Computed values

1. reaction MoO2(acac)2* → MoO2(CH3C(O)CHC(CH2)O)(acac)* + H* on Mo(321), acac: acetylacetonate: rev-vdW-DF2 (remark: this method missed its lab check; the barrier may be far too high, as the path may not begin at the reactant's lowest pose) ETS − EIS, with the adsorbed reactant as initial state 0.59 eV
2. reaction Si2Cl6* → 2 SiCl3* on Co/Si-terminated CoSi(100) precovered with 20.5 Co per nm², cell cross-section 1.17 nm^2: r²SCAN+rVV10//rev-vdW-DF2 (remark: the same calculation in rev-vdW-DF2 missed its lab check on clean surfaces' barriers; the energy of spin polarization is rev-vdW-DF2's; it may split as it lands; the path may rise further; only an estimate, as no saddle converged; the slab's lower magnetic state isn't used; further bonds break past the saddle; the top lies below the separated reactants or products) ETS − EIS, with the adsorbed reactant as initial state -0.01 eV
3. reaction Ru(Me-amd)2(CO)2* → Ru(CH3NC(CH3)NCH2)(Me-amd)(CO)2* + H* on Ru(0001), Me-amd: N,N'-dimethylacetamidinate: optB88-vdW//rev-vdW-DF2 (remark: the same calculation in rev-vdW-DF2 missed its lab check) ETS − EIS, with the adsorbed reactant as initial state 0.49 eV, transition-state level on the energy profile, with the gas-phase reactant as zero -4.12 eV
4. surface reaction OC(O)CHC(O)O_ads → OC(O)CHCO_ads + O_ads on single-crystal Pt(111): r²SCAN+rVV10//rev-vdW-DF2 (remark: the same calculation in rev-vdW-DF2 missed its lab check) ETS − EIS, with the adsorbed reactant as initial state 1.16 eV
5. the reaction MoCp2* → Mo(Cp)* + (Cp)* on Si-terminated hexagonal MoSi2(10-11): RPBE//rev-vdW-DF2 (remark: the surface itself rearranges) ETS − EIS, with the adsorbed reactant as initial state 0.69 eV
6. surface reaction C₂H₂(ads) → 2 CH(ads) on Al/Co-terminated CoAl(110) with 4.4 CO per nm² coadsorbed, cell cross-section 0.91 nm^2: r²SCAN+rVV10//rev-vdW-DF2 (remark: the same calculation in rev-vdW-DF2 missed its lab check on clean surfaces' barriers; the energy of spin polarization is rev-vdW-DF2's; the slab's lower magnetic state isn't used) ETS − EIS, with the adsorbed reactant as initial state 1.84 eV
7. the reaction Al(N(CH3)2)3* → Al(N(CH3)2)2* + N(CH3)2* on Al-terminated RuAl(100) precovered with 1.9 chd per nm², 1.61 nm² cell, chd: 1,3-cyclohexadiene: optB88-vdW//rev-vdW-DF2 (remark: the same calculation in rev-vdW-DF2 missed its lab check on clean surfaces' barriers; the layer rearranges into a higher form than its reference, and a lower one may exist) ETS − EIS, with the adsorbed reactant as initial state 0.67 eV, transition-state level on the energy profile, with the gas-phase reactant as zero -0.92 eV, ETS(covered) − ETS(clean), both relative to the gas phase 1.35 eV
8. Ir(211) surface step NH₃(a) → NH₂(a) + H(a) (1.6 MeCp/nm² preadsorbed), cell cross-section 1.82 nm^2: rev-vdW-DF2 (remark: this method missed its lab check on clean surfaces' barriers) ETS − EIS, with the adsorbed reactant as initial state 0.94 eV, ETS − E(separately adsorbed products) 1.64 eV
9. the reaction SiCl4* → SiCl3* + Cl* on Ni-terminated δ-Ni2Si(100) (axes b < a < c) precovered with 7.6 O per nm², 1.05 nm² cell: optB88-vdW//rev-vdW-DF2 (remark: the same calculation in rev-vdW-DF2 missed its lab check on clean surfaces' barriers; the surface itself rearranges; the layer rearranges into a lower form than its reference; the layer has a lower arrangement that the search missed; counts from the reactant's rearranged layer; may include a further rebuilding of the surface) ETS − EIS, with the adsorbed reactant as initial state 0.71 eV
10. SiH₃CH₃* → SiH₂CH₃* + H* on Si-terminated C54-TiSi₂(111) with 15.4 F/nm² preadsorbed, cell cross-section 1.36 nm^2: rev-vdW-DF2 (remark: this method missed its lab check on clean surfaces' barriers; the surface itself rearranges; the layer rearranges into a lower form than its reference; the layer has a lower arrangement that the search missed; counts from the reactant's rearranged layer; the top may be too high, as its layer is in a higher form than the reactant's; may include a further rebuilding of the surface) ETS − EIS, with the adsorbed reactant as initial state 2.00 eV
11. reaction AlH(N(CH3)2)* → Al(N(CH3)2)* + H* on Al/Cu-terminated η2-CuAl(001) (axes b < c < a): RPBE//rev-vdW-DF2 ETS − EIS, with the adsorbed reactant as initial state 0.80 eV
12. Si₃H₈* → SiH₃SiH₂SiH₂* + H* step on RhSi(011) with Si termination, MnP prototype, axes b < a < c, and 10.1 F per nm² preadsorbed, cell cross-section 1.58 nm^2: optB88-vdW//rev-vdW-DF2 (remark: the same calculation in rev-vdW-DF2 missed its lab check on clean surfaces' barriers; the surface itself rearranges; the layer rearranges into a lower form than its reference; the layer has a lower arrangement that the search missed; counts from the reactant's rearranged layer; may include a further rebuilding of the surface; a lower path, on which other bonds change too, may exist; the barrier may be too low, as DFT didn't follow the whole path; DFT didn't follow the whole path) ETS − EIS, with the adsorbed reactant as initial state 0.34 eV
13. reaction Rh(C2H4)2(acac)* → Rh(C2H4)2* + acac* on Rh(211) precovered with 7.3 CO per nm², 1.78 nm² cell, acac: acetylacetonate: r²SCAN+rVV10//rev-vdW-DF2 (remark: the same calculation in rev-vdW-DF2 missed its lab check on clean surfaces' barriers; the barrier may be far too high, as the path may not begin at the reactant's lowest pose; a lower path may have been missed; the slab's lower magnetic state isn't used) ETS − EIS, with the adsorbed reactant as initial state 0.59 eV, transition-state level on the energy profile, with the gas-phase reactant as zero -1.52 eV
14. SiCl₂(ads) → SiCl(ads) + Cl(ads) on Si-terminated Mo₃Si(110) at an Cl precoverage of 4.4 nm⁻², cell cross-section 1.35 nm^2: r²SCAN+rVV10//rev-vdW-DF2 (remark: the same calculation in rev-vdW-DF2 missed its lab check on clean surfaces' barriers) ETS − EIS, with the adsorbed reactant as initial state 0.54 eV, ETS − E(separately adsorbed products) 0.65 eV, ETS(covered) − ETS(clean), both relative to the gas phase -0.14 eV
15. reaction TiCpCl3* → TiCl3* + (Cp)* on Al-terminated γ-TiAl(110) precovered with 7.3 Cl per nm², cell cross-section 1.37 nm^2: rev-vdW-DF2 (remark: this method missed its lab check on clean surfaces' barriers; the surface itself rearranges; the layer rearranges into a lower form than its reference; the program warned about an electronic state; counts from the reactant's rearranged layer; the search may have missed a lower arrangement of the layer; may include a further rebuilding of the surface; the layer is metastable; a lower path may have been missed; only an estimate, as no saddle converged) ETS − EIS, with the adsorbed reactant as initial state 2.51 eV
16. CoH(PF₃)₃(a) → CoH(PF₃)₂(a) + PF₃(a) on the cobalt (0001) surface: optB88-vdW//rev-vdW-DF2 (remark: the same calculation in rev-vdW-DF2 missed its lab check) ETS − EIS, with the adsorbed reactant as initial state 0.48 eV
17. reaction Zr(CH3)2Cp2* → Zr(cyclo[CCHCHCHCH])(CH3)2(Cp)* + H* on Al-terminated D023-ZrAl3(110): r²SCAN+rVV10//rev-vdW-DF2 (remark: the same calculation in rev-vdW-DF2 missed its lab check) ETS − EIS, with the adsorbed reactant as initial state 0.85 eV, transition-state level on the energy profile, with the gas-phase reactant as zero 0.00 eV
18. reaction Co(iPr-amd)2* → Co(iPr-amd)* + iPr-amd* on Si-terminated CoSi2(111) precovered with 6.1 H per nm², 1.49 nm² cell, iPr-amd: N,N'-diisopropylacetamidinate: rev-vdW-DF2 (remark: this method missed its lab check on clean surfaces' barriers; the barrier may be far too high, as the path may not begin at the reactant's lowest pose; a lower path may have been missed) ETS − EIS, with the adsorbed reactant as initial state 0.63 eV
19. Me-amd* → CH₃NC(CH₃)NCH₂* + H* on Cu(111), Me-amd: N,N'-dimethylacetamidinate: RPBE//rev-vdW-DF2 ETS − EIS, with the adsorbed reactant as initial state 1.39 eV
20. the reaction Al(C2H5)I2* → Al(C2H5)I* + I* on Al/Cu-terminated θ-CuAl2(101): RPBE//rev-vdW-DF2 (remark: the top lies below the separated reactants or products) ETS − EIS, with the adsorbed reactant as initial state -0.01 eV, transition-state level on the energy profile, with the gas-phase reactant as zero -0.78 eV
21. the reaction AlH(Me-amd)* → Al(Me-amd)* + H* on Al-terminated Ni2Al3(10-11), Me-amd: N,N'-dimethylacetamidinate: rev-vdW-DF2 (remark: this method missed its lab check) ETS − EIS, with the adsorbed reactant as initial state 1.03 eV
22. Si₃H₈(a) → SiH₃SiH₂SiH₂(a) + H(a) on Ti₅Si₃(0001)-Si/Ti: rev-vdW-DF2 (remark: this method missed its lab check; the program warned about an electronic state; it probably has a faster way to split) ETS − EIS, with the adsorbed reactant as initial state 0.27 eV, transition-state level on the energy profile, with the gas-phase reactant as zero -2.37 eV
23. HfNBr₃(a) → HfNBr₂(a) + Br(a) on HfN(100)-Hf/N: optB88-vdW//rev-vdW-DF2 (remark: the same calculation in rev-vdW-DF2 missed its lab check) ETS − EIS, with the adsorbed reactant as initial state 0.45 eV
24. reaction SiH2Cl2* → SiH2Cl* + Cl* on Si-terminated PtSi(011) (axes b < a < c) precovered with 3.8 CH3 per nm², cell cross-section 1.58 nm^2: optB88-vdW//rev-vdW-DF2 (remark: the same calculation in rev-vdW-DF2 missed its lab check on clean surfaces' barriers) ETS − EIS, with the adsorbed reactant as initial state 0.46 eV, ETS − E(separately adsorbed products) 1.81 eV, transition-state level on the energy profile, with the gas-phase reactant as zero -0.07 eV, ETS(covered) − ETS(clean), both relative to the gas phase -0.13 eV